Simulation summary

compound  case  functional  remark  core-level Ge 3d5/2 binding energy (from the vacuum level of the adsorbate-free surface, calibrated to one measured line) [eV]  core-level Ge 3d5/2 binding-energy shift (relative to the substrate's own line) [eV]
Ge(100)-2×1 surface saturated with H–Ge–Ge–OH dimers, all oriented the same way within a row  surface Ge atom (bonded to O and 2 Ge, and to O of the adsorbate; 1.6 Å below the adsorbate-free surface's top heavy atom) beside reacted O2 (inserted into a surface Ge-Ge bond), surface coverage 0.78 nm⁻²  HSE06 ΔSCF on r2SCAN+rVV10 geometries  a 3p hole stands in for the 3d one; other products may be lower  34.95  0.99